{"formula": "ordered In0.875Al0.125As0.625Sb0.375", "sg": "#6", "case": "neutral In vacancy (site 7 of 7), 32-site supercell, all Δμ = 0 relative to the elemental phases", "xc": "PBEsol", "formation energy [eV]": 2.28}
{"formula": "Ag1 Cu19", "sg": "#2", "case": "neutral Cu vacancy (site 3 of 10), Ag-rich environment, 40 atoms per supercell", "xc": "PET-MAD-S 1.6 (machine-learned potential)", "formation energy [eV]": 1.27}